* MnH2Br6 (space group C2/c): r²SCAN+U+rVV10 local magnetic moment on Mn 3.50 μ_B
* Fe3Ni2 (space group Pmna): r2SCAN meta-GGA local magnetic moment on Ni 0.83 μ_B; vs experiment: Fe0.6Ni0.4 (alloy, Fm-3m): ordered moment 0.83 μB (polycrystal, for Ni, 298 K, disordered, neutron scattering)
* CsBiCuBr6 (space group P1): r²SCAN+U+rVV10 local magnetic moment on Cu 0.46 μ_B
* (NH4)2CuBr4·2H2O (space group P42/mnm): r²SCAN+rVV10 local magnetic moment on Cu 0.63 μ_B
* Sc8FeSn2 (space group Immm): r2SCAN meta-GGA local magnetic moment on Fe -1.27 μ_B, local magnetic moment on Sn -0.08 μ_B
* Y2Mn3Al9 (space group Cmcm): r2SCAN meta-GGA local magnetic moment on Y -0.16 μ_B
* MgFe3Cr2V(PO4)6 (space group P1): r²SCAN+U local magnetic moment on V -1.49 μ_B
* CoRuP (space group Pnma): r2SCAN meta-GGA local magnetic moment on Co 1.03 μ_B, local magnetic moment on Ru 0.66 μ_B